{"compound": "Tl2CuIn3Se6 (thallium copper indium selenide)", "space_group": "R3m, rhombohedral", "method": "r²SCANh", "energy of formation [eV per atom]": -0.61}
{"compound": "dithallium tritelluride", "space_group": "Pnma, orthorhombic", "method": "r²SCAN, of the electrons alone, at long wavelengths", "refractive index": 4.075, "birefringence": 1.442}